Computed values

| compound | system | functional | remark | log10 of the rate constant from the adsorbed state in s⁻¹ at 250 °C |
|---|---|---|---|---|
| amorphous SiO2 with 4.1 OH/nm² | reaction [C2H3O2]* + AlMe3 → Me* + [C2H3O2]AlMe2 (AlMe3 = trimethylaluminium) at a full inhibitor layer of acetic acid (bound by AcOH + OH* → C2H3O2* + H2O; 3.4 per nm²), lateral cell area 1.45 nm², under 10 Pa of gas | transition-state theory on optB88-vdW//r²SCAN+rVV10 | not checked against measurements; from a constrained structure, not a true saddle; one patch of a glass that a learned potential made; the slab has a lower form; with estimated vibrations | 1.7 |